| Crystal | Space group | System | Theory | Remark | Result | experiment |
|---|---|---|---|---|---|---|
| Rh2PtCoAl4 | R-3m | - | OFR2 | - | density of states within about 0.2 eV of the Fermi level 0.289 states/eV per atom; spin polarisation near the Fermi level 38.34 %; largest spin moment on one atom 1.029 μB | - |
| RuHf2N3 | Immm | constrained to the Hf2NbN3 lattice | rev-vdW-DF2 | - | density of states within about 0.2 eV of the Fermi level 0.267 states/eV per atom | - |
| Sn2InAu | P4/mmm | - | GGA-PBEsol | - | lowest optical phonon at the zone centre (negative if imaginary) 41.37 cm⁻¹ | - |
| Ga3PAsBi | Imm2 | constrained to the Ga3PAsSb lattice | optB88-vdW | - | calculated band gap 0.00 eV | - |
| AgFrF5 | C2/m | (010) biaxial strain, ε∥ = +2%, ε⊥ = 0 | PET-MAD-S 1.6 (machine-learned potential) | - | lowest optical phonon at the zone centre (negative if imaginary) -100.3 cm⁻¹ | - |
| Ga3InP3As | R3m | ε_biax = -1% in the (0001) plane | r²SCAN | - | volume 21.8 Å³ per atom | - |
| WScMg2S3O3 | P1 | - | GGA-PBEsol | - | density of states within about 0.4 eV of the Fermi level 0.281 states/eV per atom; shear modulus (Hill average) 35.97 GPa; Young's modulus (Hill average) 95.77 GPa; highest zone-centre vibration of the computed cell 885.8 cm⁻¹; energy of mixing from Mg2ScWO6 and Mg2ScWS6 in the R3 structure 83.66 meV/atom; Poisson's ratio (Hill average) 0.331 | - |
| Hf2CAs | R3m | - | PET-MAD-S 1.6 (machine-learned potential) | - | lowest optical phonon at the zone centre (negative if imaginary) 134.2 cm⁻¹ | - |
| CdGaCsBr6 | P312 | constrained to the CsScCdBr6 lattice | HSE | - | calculated band gap 3.62 eV | - |
| CsLiGeF6 | P312 | on the lattice of RbLiGeF6 | r²SCAN | - | static dielectric constant 4.9 | - |
| PtNa2I6 | R-3 | uniaxial [11-20] strain of +1.5% | optB86b-vdW | - | calculated band gap 1.01 eV | - |
| Fr2S3 | Cmc21 | - | HSE | - | calculated band gap 2.42 eV | - |
| MoW3S5Se3 | P3m1 | - | HISS | - | calculated smallest direct gap 1.523 eV | - |
| InPtMg | F-43m | - | PET-OMAD-S (machine-learned potential) | - | longitudinal speed of sound in a polycrystal 3.621 km/s; transverse speed of sound in a polycrystal 1.574 km/s; elastic Debye temperature 192.2 K | - |
| Ta2ZrC3 | P4/nmm | - | r²SCAN | doubtful | resistivity from phonons at 300 K (in the basal plane) 42.30 μΩ cm; resistivity from phonons at 300 K (along c) 23.96 μΩ cm; electron-phonon coupling constant λ 1.257; electrons' mean free path at 300 K 3.636 nm | - |
| PbFe2Ba3O9 | P-3m1 | - | LDA | not the ground state | density of states within about 0.4 eV of the Fermi level 0.327 states/eV per atom; spin polarisation near the Fermi level -33.86 %; largest spin moment on one atom 2.884 μB | - |
| ZnMg3STe3 | R3m | - | GGA-PBEsol | - | elastic Debye temperature 215.0 K | - |
| MgY3N | Pm-3m | +3% biaxial strain in the (001) plane | r²SCAN | doubtful: the average over energy may be far from the value at the Fermi level itself, and can even change the other way | density of states within about 0.2 eV of the Fermi level 0.760 states/eV per atom | - |
| MgAu2F8 | C2/m | -4.5% biaxial strain in the (001) plane, other dimensions held | rVV10 | - | lowest optical phonon at the zone centre (negative if imaginary) -47.74 cm⁻¹ | - |
| Zn2CdMg2O5 | Imm2 | - | PET-OMat-S (machine-learned potential) | without LO-TO splitting | highest zone-center phonon frequency 599 cm⁻¹ | - |
| Mo4AuC2As | P-6m2 | on the lattice of Ta4AuC2As | r²SCAN | doubtful | resistivity from phonons at 300 K (in the basal plane) 110.4 μΩ cm; resistivity from phonons at 300 K (along c) 193.7 μΩ cm; electron-phonon coupling constant λ 1.376; electrons' mean free path at 300 K 1.133 nm | - |
| CdBe3S3Se | Pmm2 | -3% uniaxial strain along [100] | GGA-PBEsol | without LO-TO splitting | highest zone-center phonon frequency 626 cm⁻¹ | - |
| chalcopyrite copper indium diselenide | - | ε_biax = +2.4% in the (110) plane | HSE | - | calculated band gap 0.69 eV | unstrained CuInSe2 (chalcopyrite, I-42d): band gap = 1.05 eV |
| ZrAu | Cmcm | - | r²SCAN | - | volume 20.4 Å³ per atom | - |